According to PBE, Al₄As₃Ga₄P₅ (Cm) has a hole effective mass (harmonic mean over directions) of 0.231 m_e.